Computed values

| Crystal | Space group | System | Functional | Remark | Result |
|---|---|---|---|---|---|
| monoclinic zirconium titanium tin sulfide (ZrTi2SnS8) | P2/m, no. 10 | (001)-plane biaxial strain: +0.75% | LDA | - | calculated band gap 0.0 eV |
| Pt3RhCu2Al6 | I4mm | +2% biaxial strain in the (001) plane | r2SCAN | doubtful | energy relative to the unstrained cell 6.516 meV/atom |
| trigonal Nb-Co-Cu compound Nb3Co2Cu | P-3m1, no. 164 | - | PET-OMat-S (machine-learned potential) | - | volume 15 Å³ per atom |
| rhombohedral BaSbO3 | R-3, no. 148 | (11-20)-plane biaxial strain: -1.5% | r2SCAN | - | energy relative to the unstrained cell 4.517 meV/atom; mean in-plane stress, positive in tension -3.358 GPa |
| tetragonal Ta-Pd compound Ta2Pd | P4/nmm, no. 129 | - | r2SCAN+rVV10 | - | energy of formation -0.3 eV per atom |
| rhombohedral BeRb2Cs2AsP | R3m, no. 160 | - | HSE06 | - | longitudinal speed of sound in a polycrystal 2.605 km/s; transverse speed of sound in a polycrystal 1.312 km/s; elastic Debye temperature 128.0 K |
| monoclinic lead silicide (Pb5Si3) | Cm, no. 8 | - | r2SCAN+SOC | - | density of states within about 0.2 eV of the Fermi level 0.130 states/eV per atom |
| SiSn | R-3m | - | GFN1-xTB (tight binding) | - | volume 26 Å³ per atom |